DFT results

Calculations on rhombohedral H2TaNbO6 (#146) with PBE+D3(BJ) yield a mean electron mass of 0.78 m_e.
With DFT (LDA), we obtain for tetragonal Na3CuO3 (#136) (-1.5% biaxial strain parallel to (110)) (remark: doubtful) a mean electron mass of 2.13 m_e.
With PBE+D3, we obtain for monoclinic Rb4Si2GeCS2 (#8) (uniaxial [100] strain of +2.4%) a mean electron mass of 0.26 m_e.
Calculations on Ga2Al2P3As (Pm) (+2.4% uniaxial strain along [100]) with DFT (PBEsol) yield a mean electron mass of 0.32 m_e.
With GFN1-xTB (tight binding), we obtain for cubic BAs (#216) a mean electron mass of 0.35 m_e.
In experiments on SiC (alpha, wurtzite, P63mc) at ambient pressure, the electron mass is 0.6 m_e (300 K). Calculations on 24R-SiC (P = 8 GPa) with GFN1-xTB (tight binding) yield a mean electron mass of 0.60 m_e.
With DFT (PBE), we obtain for rhombohedral Sc2AlGaO6 (#146) (+3.6% biaxial strain parallel to (0001)) a mean electron mass of 0.60 m_e.
Calculations on tetragonal Pb2HfZrO6 (#123) with DFT (PBEsol) (remark: doubtful) yield a mean electron mass of 0.27 m_e.